DFT results

Calculations on antiperovskite MgCCo3 in Pm-3m (spins alternating (111) planes) with GGA-PBE yield a density of electronic states g(E) within roughly 0.4 eV on either side of the Fermi level of 0.947 states/eV per atom, a maximum local spin moment of 0.000 μB and an energy difference ΔE relative to the calculation started from ferromagnetic (FM) order of 16.23 meV per Co atom.